chalcopyrite zinc tin arsenide by r²SCAN -> directional harmonic mean hole mass ⟨1/mh*⟩⁻¹ 0.061 m0 [experiment: hole mass 0.35 m_e]
CsAuTe (space group Cmcm) by LDA -> directional harmonic mean hole mass ⟨1/mh*⟩⁻¹ 0.648 m0